| formula | space group | theory | remark | total magnetic moment per atom [μB per atom] |
|---|---|---|---|---|
| Mn2K3O8 | P21/m, no. 11 | HSE | the magnetic order is undecided | 0.08 |
| Co5Si2B | I4/mcm | r²SCAN | - | 0.65 |
| Sr16Ni15FeO48 | Cm | r2SCANh | the magnetic order is undecided | 0.03 |
| PbCsIBr2 | Pnma, no. 62 | r²SCAN | - | 0.00 |